DFT results

We ran r2SCAN+rVV10 on the (011) surface of antipolar orthorhombic (Pbca) HfO2 (long axis a, with water at a chemical potential of -1.0 eV from a free molecule's energy at 0 K, lowest termination found) (remark: this method missed its lab check) and found that its surface energy is 1.38 J/m².